First-principles data

hybrid DFT (HSE06) gives SrCa2AlO4F (I4/mcm) a computed least direct gap of 6.90 eV. DFT (r2SCAN) predicts that the (1 1 0) surface of NbO-type tungsten mononitride has a work function of 3.87 eV. As measured, WN (phase not stated) has a work function of 5 eV. DFT-PBEsol gives the (001) surface of TaGaAs (P4/nmm) a surface energy of 1.00 J/m2. hybrid DFT (HSE06) gives ErSiBO5 (P21/c) (remark: 4f levels left out) a computed band gap of 7.29 eV.